Computed values

monoclinic PtCrO2 [C2/m], -1.5% uniaxial strain along [001] by PBE -> DOS within ~0.4 eV of EF 0.174 states/eV per atom, highest spin magnetic moment among all atomic sites 2.684 μB, strain energy per atom 3.050 meV/atom, σ (uniaxial, tension positive) -5.593 GPa
BiSb2Se3 [P3m1], on the lattice of BiSb2Te3 by PW91 (remark: doubtful) -> DOS within ~0.4 eV of EF 0.146 states/eV per atom
monoclinic ReWMoO9 [P2/m] by RPBE -> DOS within ~0.4 eV of EF 0.127 states/eV per atom
Hf2RuTiO8 [C222] by PBEsol -> DOS within ~0.4 eV of EF 0.289 states/eV per atom, DOS spin polarization near EF -74.76 %